First-principles data

compound  case  method  Voronoi spin population of the atom [electrons]  integrated s spin density inside the atomic PAW sphere [electrons]  p contribution to the site's PAW-sphere spin magnetisation [electrons]  integrated d spin density inside the atomic PAW sphere [electrons]
diamond cubic Si  Au at a substitutional site neighboring C at a substitutional site, charge 0, spin 1/2, about Cs symmetry, nucleus: Au with 1 C at 2.23 Å and 3 Si at 2.47 to 2.52 Å, part of the defect, 2.52 Å from the atom with the most spin  DFT-HSE06  0.177  -0.003  0.068  0.053